Simulation summary

| crystal | functional | remark | d-band centroid of outermost-layer Ti measured from the Fermi level [eV] |
|---|---|---|---|
| bare TiN(100) | r²SCAN+rVV10 | the program warned about an electronic state | 0.83 |